Computed values

r2SCAN+rVV10 gives Li8Si (I4/mmm) (remark: doubtful: it includes the strain energy of another functional's geometry) an energy of formation of -0.10 eV per atom.